Simulation summary

Calculations on a Cl atom (bonded to 3 Cu of the surface; one of 2 alike) of the adsorbed product of the step WCl4* → WCl3* + Cl* (earlier: WCl5 dissociates at its bond to Cl) on bare Cu(111) (coverage 1.14 per nm²) with r²SCAN on r²SCAN+rVV10 geometries (remark: the product may have lower forms) yield a Bader charge on Cl in the ground state of -0.53 e, a final-state Bader charge of Cl, including the core-hole charge of -0.02 e and an increase in the adsorbate's Bader electron population with the core hole (an overestimate of the charge transfer) of 0.62.

Calculations on interstitial B at the coincidence interface of B20 CoSi(001) with Ta-terminated WC-type TaN(0001) (one solute atom per 1.54 nm², matched at 8:21 surface cells, rotated by 0°, TaN strained by -0.5% and -1.5%) with PBEsol (remark: not checked against measurements; an idealized interface, with no sites tried inside the TaN; the interface was relaxed in a higher electronic state) yield a most negative segregation energy from an interstitial site in bulk CoSi (negative if segregation is favoured) of -2.70 eV.

With LAK on r²SCAN geometries, we obtain for an O atom (bonded to 1 Ga and 3 Zn; 2.74 Å from the defect) at an O vacancy holding one H (charge +1; as H on metal; the missing O was bonded to 2 Ga and 1 Zn; nearest metals Ga at 1.7 Å, Zn at 2.0 Å, Ga at 2.9 Å, Zn at 3.1 Å and Ga at 3.4 Å) in amorphous Ga-Zn oxide (Ga:Zn = 1:5) (remark: such values missed their lab check; a learned potential made the glass) an electric quadrupole coupling constant C_Q of the O-17 nucleus of 2.37 MHz.

Calculations on the zinc interstitial (Zn<sub>i</sub>) in zircon (ZrSiO<sub>4</sub>) with r2SCAN (remark: this charge state isn't settled) yield a zinc Bader net charge at a total defect charge of -1 of 0.38 e and a zinc Bader net charge at a total defect charge of -2 of 0.44 e.